Simulation summary

compound & symmetry & method & remark & surface energy [J/m2] \\
\hline
(10-12) Pb₂CdBr₆ surface & P-3, trigonal & r²SCAN+rVV10 & - & 0.22 \\
(111) Sb₂OSe₂ surface & P4/nmm, tetragonal & r²SCAN+D4 & perhaps lowered by a distortion & 0.27 \\